First-principles data

At the DFT-r2SCAN level, K6Na14MgTl18 (space group Pm-3) shows an average Bader volume of K of 25.2 Å³, an average Bader volume of Na of 12.5 Å³, an average Bader volume of Mg of 7.1 Å³ and an average Bader volume of Tl of 47.8 Å³.

At the DFT-r2SCAN level, Hf6IrSn2 intermetallic (space group P-62m) shows an average Bader volume of Hf of 17.7 Å³, an average Bader volume of Ir of 27.2 Å³ and an average Bader volume of Sn of 28.7 Å³.

According to DFT-r2SCAN, the calcium gold phosphide Ca6Au5P (space group Cmmm) has an average Bader volume of Ca of 13.7 Å³, an average Bader volume of Au of 32.5 Å³ and an average Bader volume of P of 33.4 Å³.

At the r2SCAN+rVV10 level, SbBrO2F6 (space group P2/c) shows an average Bader volume of Sb of 8.2 Å³, an average Bader volume of Br of 13.7 Å³, an average Bader volume of O of 16.2 Å³ and an average Bader volume of F of 15.2 Å³.

According to r2SCAN+rVV10, the rubidium palladium antimonide Rb2PdSb2 (space group Cmcm) has an average Bader volume of Rb of 30.1 Å³, an average Bader volume of Pd of 24.3 Å³ and an average Bader volume of Sb of 44.5 Å³.

According to DFT-r2SCAN, Ca8RhPt2 (space group Cm) has an average Bader volume of Ca of 19.9 Å³, an average Bader volume of Rh of 54.9 Å³ and an average Bader volume of Pt of 56.1 Å³.

At the r2SCAN+U level, Mn3TeO8 (space group Cmc2_1) shows an average Bader volume of Mn of 7.7 Å³, an average Bader volume of Te of 8.7 Å³ and an average Bader volume of O of 13.3 Å³.

At the r2SCAN+rVV10 level, ottemannite Sn2S3 (space group Pnma) shows an average Bader volume of Sn of 19.5 Å³ and an average Bader volume of S of 26.6 Å³.

According to DFT-r2SCAN, CuMn2GeS4 (space group I-42m) has an average Bader volume of Cu of 14.2 Å³, an average Bader volume of Mn of 13.9 Å³, an average Bader volume of Ge of 16.6 Å³ and an average Bader volume of S of 26.7 Å³.

According to DFT-r2SCAN, the magnesium copper phosphide Mg2Cu3P (space group P6_3/mmc) has an average Bader volume of Mg of 5.9 Å³, an average Bader volume of Cu of 16.7 Å³ and an average Bader volume of P of 21.2 Å³.

At the DFT-r2SCAN level, RhCu5Zn6 intermetallic (space group Cmmm) shows an average Bader volume of Rh of 16.8 Å³, an average Bader volume of Cu of 12.5 Å³ and an average Bader volume of Zn of 12.0 Å³.

According to r2SCAN+rVV10, the lanthanum nickel antimonide La2NiSb (space group Pnma) has an average Bader volume of La of 25.9 Å³, an average Bader volume of Ni of 18.7 Å³ and an average Bader volume of Sb of 39.8 Å³.

At the r2SCAN+rVV10 level, InICl2 (space group C2/m) shows an average Bader volume of In of 14.9 Å³, an average Bader volume of I of 45.4 Å³ and an average Bader volume of Cl of 31.1 Å³.

According to r2SCAN+U, Mn3Al2Si3O12 (space group Ia-3d) has an average Bader volume of Mn of 9.8 Å³, an average Bader volume of Al of 3.1 Å³, an average Bader volume of Si of 2.8 Å³ and an average Bader volume of O of 12.7 Å³.

According to DFT-r2SCAN, the barium gold tin silicide Ba2Au6SnSi (space group R-3m) has an average Bader volume of Ba of 28.5 Å³, an average Bader volume of Au of 26.7 Å³, an average Bader volume of Sn of 23.0 Å³ and an average Bader volume of Si of 10.6 Å³.

According to DFT-r2SCAN, CsPbTa6Cl18 (space group P-31c) has an average Bader volume of Cs of 40.6 Å³, an average Bader volume of Pb of 25.1 Å³, an average Bader volume of Ta of 13.7 Å³ and an average Bader volume of Cl of 28.2 Å³.

At the DFT-r2SCAN level, Cu6Au intermetallic (space group R-3m) shows an average Bader volume of Cu of 11.5 Å³ and an average Bader volume of Au of 18.1 Å³.

At the DFT-r2SCAN level, Sr3In3Sn8 intermetallic (space group Immm) shows an average Bader volume of Sr of 22.1 Å³, an average Bader volume of In of 28.5 Å³ and an average Bader volume of Sn of 33.8 Å³.

According to DFT-r2SCAN, ordered Hf1.5Ti0.5Rh (space group P4mm) has an average Bader volume of Hf of 16.6 Å³, an average Bader volume of Ti of 11.9 Å³ and an average Bader volume of Rh of 21.8 Å³.

At the DFT-r2SCAN level, Sc2Rh5Ir intermetallic (space group Pbam) shows an average Bader volume of Sc of 9.1 Å³, an average Bader volume of Rh of 16.4 Å³ and an average Bader volume of Ir of 18.3 Å³.

At the DFT-r2SCAN level, the yttrium tungsten molybdenum carbide Y2WMoC3 (space group Cm) shows an average Bader volume of Y of 14.6 Å³, an average Bader volume of W of 17.2 Å³, an average Bader volume of Mo of 16.6 Å³ and an average Bader volume of C of 13.7 Å³.

According to r2SCAN+rVV10, the rubidium mercury bromide RbHg5Br11 (space group C2/m) has an average Bader volume of Rb of 29.3 Å³, an average Bader volume of Hg of 23.7 Å³ and an average Bader volume of Br of 35.1 Å³.

According to DFT-r2SCAN, TiCrCu4Al2 (space group P4/mmm) has an average Bader volume of Ti of 10.0 Å³, an average Bader volume of Cr of 11.8 Å³, an average Bader volume of Cu of 16.6 Å³ and an average Bader volume of Al of 9.0 Å³.

According to r2SCAN+U, the strontium cobalt fluoride Sr2CoF6 (space group P2_1/c) has an average Bader volume of Sr of 16.3 Å³, an average Bader volume of Co of 8.7 Å³ and an average Bader volume of F of 15.1 Å³.